| Compound | Symmetry | System | Theory | Remark | Result |
|---|---|---|---|---|---|
| Al7BN8 | Cm | Ti on B's site, an ordered alloy | DD-RSH-CAM | this method missed its lab check on levels | emission width at 300 K (hole capture at charge 0) 0.71 eV |
| Cl atom loss from gaseous HfClBr2 to form HfBr2 | - | - | CCSD(T)//ωB97X-D3(BJ) | not checked against measurements | bond dissociation energy at 0 K 5.11 eV |
| an O vacancy near the interface of amorphous HfO2 on amorphous InGa3Zn2O8 | - | 0.9 Å into the amorphous HfO2 from interface 2, at a site bonded to 2 Hf + 1 Zn, Fermi level at the VBM of amorphous InGa3Zn2O8, against O2 molecules | HSE06 | one site in one model; not converged with the cell's size; not checked against measurements | formation energy (charge 0) 4.66 eV |
| a-HfO2/a-InGaZn4O7 stack | - | model's only O atom bonded to two Hf, one Ga and one Zn in the amorphous HfO2 in a stack | PBEsol on HSE06 geometries | atoms' shifts narrowly missed their lab check; one small model of the interface; includes this model's interface dipole | initial-state O 1s binding-energy shift (relative to the mean line inside the amorphous InGaZn4O7) -0.74 eV |
| reaction H2O* + O* → 2 OH* on Si-terminated tetragonal MoSi2(112) precovered with 14.5 O per nm² | - | slab cell with a surface area of 1.24 nm² | optB88-vdW//rev-vdW-DF2 | the same calculation in rev-vdW-DF2 missed its lab check on clean surfaces' barriers; the surface itself rearranges; the layer has a lower arrangement that the search missed; the layer rearranges into a lower form than its reference; may include a further rebuilding of the surface | activation barrier from the separately adsorbed reactants 0.19 eV |
| amorphous InGaZnO4 | - | O atom (bonded to 3 In and 1 Ga; to 2 In and 1 Ga without the defect; 3.14 Å from the defect) at an O vacancy holding two H (charge 0; as one H on metal and a hydroxyl; the missing O was bonded to 3 In; nearest metals In at 2.0 Å, In at 2.1 Å, In at 2.3 Å, Zn at 3.0 Å and Zn at 3.2 Å) | HSE06 on r2SCAN geometries | such values missed their lab check; a learned potential made the glass; it may ionize in a larger cell; includes a lasting rearrangement of the glass | quadrupole coupling C_Q of ¹⁷O -1.79 MHz |
| H interstitial at the Σ3 (111)[1-10] symmetric tilt grain boundary in CsCl-type NiAl | - | one solute per 0.57 nm² of boundary area | PBEsol | not checked against measurements | Rice-Wang change in the work of separation per solute atom (negative if embrittling) (solute at its most stable site on either fracture surface) -0.48 eV |
| a-In–Ga–Zn–O with cation ratio In:Ga:Zn = 2:2:1 | - | In atom (neighbours O at 2.12, 2.15, 2.19, 2.20, 2.22 and 2.35 Å; nearest metal Zn at 2.92 Å), quenched sample no. 3, free of defects | LAK ΔSCF on r2SCAN geometries | not checked against measurements; a learned potential made the glass | core-level In 3d binding-energy shift (relative to its element's mean in the defect-free film) -0.27 eV |
| amorphous SiO2 surface with an OH density of 4.1 nm⁻² | - | reaction O-H* + acetone → O-(acetone·H)*, in-plane cell area 1.45 nm², pressure of the gas 10 Pa | transition-state theory on optB88-vdW//r2SCAN+rVV10 | r2SCAN+rVV10 missed its lab check on sticking probabilities; one patch of a glass that a learned potential made; the slab has a lower form | Arrhenius activation energy of the reaction from the adsorbed state (250 °C) 1.37 eV; log10 of the rate constant of the reaction from the adsorbed state in s⁻¹ (250 °C) -1.4; log10 of the reverse rate constant in s⁻¹ (250 °C) 7.4; log10 of the forward rate per site in s⁻¹, ignoring the reverse reaction (250 °C) -3.0 |
| step in which adsorbed CH3C(O)NCH and adsorbed O react to give adsorbed CH3C(O)NC and adsorbed OH on Co(0001) | - | - | harmonic transition-state theory on rev-vdW-DF2 | this method missed its lab check on barriers; a lower path, on which other bonds change too, may exist | log10 of the forward rate constant in s⁻¹ (200 °C, per site at unit coverages) -0.3; log10 of the forward rate constant in s⁻¹ (300 °C, per site at unit coverages) 2.1; log10 of the forward rate constant in s⁻¹ (400 °C, per site at unit coverages) 3.8; log10 of the backward rate constant in s⁻¹ (300 °C, per site at unit coverages) 1.4 |
| Si-site vacancy near SiO2 on Si(001), model #3 | - | 0.6 Å into the Si from interface 2, at a site bonded to 2 O + 2 Si | HSE06 | one site in one model | net spin moment (charge state -1) 1 μB; shortest distance across the vacancy, O-Si (charge state -1) 1.64 Å; largest Hirshfeld spin of one atom, on Si (charge state -1) 0.56 μB |
| acid-base equilibrium [GeF2(OH)3]⁻ + H2O ⇌ H⁺ + [GeF2(OH)4]²⁻ in water | - | - | ωB97M-V/SMD//B3LYP-D4 with 12 explicit outer waters plus a DLPNO-CCSD(T) correction found without them | the same calculation in ωB97M-V/SMD missed its lab check; the method's mean absolute error on like measurements is 1.9 log units | pKa at 25 °C 13.5 |